Simulation summary

Compound	Symmetry	Functional	Remark	Formation energy [eV per atom]
Cu$_3$PtSr$_2$As$_4$	P$\bar{4}$m2	rMS-RPBEl	-	-0.57
WTiSi	Pnma	r2SCAN	-	-0.58
Zn$_4$Ag$_3$PdSr$_2$	P$\bar{4}$m2	TM	doubtful: it includes the strain energy of another functional's geometry	-0.17
RbAgO2	Cmcm	MACE-MPA-0 (machine-learned potential)	-	-0.80
Sr2PtAl	R3m	optB88-vdW	doubtful: it includes the strain energy of another functional's geometry	-0.71
Sn$_2$GaNb$_5$	C2/c	PBEsol	doubtful: it relaxed to a cell whose proportions differ from the given one's by over 8%	-0.31
PdAl4Si	R-3m	PBEsol	-	-0.31
Ru$_2$SrGe$_2$	I4/mmm	MACE-MPA-0 (machine-learned potential)	-	-0.51